First-principles data

Within PET-OMAD-S (machine-learned potential), zinc-blende hafnium nitride is found to have an energy relative to the rocksalt structure of 334.0 meV/atom.
TlI-type silver chloride (Cmcm) was studied in MACE-MPA-0+D3(BJ) (machine-learned potential), where its energy relative to the rocksalt structure equals 22.15 meV/atom.
Within r2SCAN meta-GGA, CsCl-type rubidium bromide (Pm-3m) (remark: doubtful: it includes the strain energy of another functional's geometry) is found to have an energy relative to the rocksalt structure of 23.07 meV/atom.
Within GGA-PBE, B3 calcium sulfide is found to have an energy relative to the rocksalt structure of 264.4 meV/atom.
LiCl (lithium chloride) (Pm-3m) was studied in GGA-PBE, where its energy relative to the rocksalt structure equals 282.1 meV/atom.
PbSe (I4/mmm) was studied in rev-vdW-DF2, where its energy relative to the rocksalt structure equals 1.13 meV/atom.
Within r2SCAN+D4, NaI (sodium iodide) (P6_3/mmc) is found to have an energy relative to the rocksalt structure of 61.96 meV/atom.
Within GGA-PBE, ScN (scandium nitride) (P6_3/mmc) is found to have an energy relative to the rocksalt structure of 337.3 meV/atom.
YN (yttrium nitride) (P6_3/mmc) was studied in LDA (VWN) (remark: doubtful: it includes the strain energy of another functional's geometry), where its energy relative to the rocksalt structure equals 139.5 meV/atom.
zinc-blende NbN (F-43m) was studied in SevenNet-l3i5 (machine-learned potential), where its energy relative to the rocksalt structure equals 210.7 meV/atom.
GeTe (P63mc) was studied in DFT-LDA (remark: doubtful: it includes the strain energy of another functional's geometry), where its energy relative to the rocksalt structure equals 192.8 meV/atom.
Within GGA-PBE, AlN (aluminum nitride) (P6_3/mmc) (remark: doubtful: it includes the strain energy of another functional's geometry) is found to have an energy relative to the rocksalt structure of 159.4 meV/atom.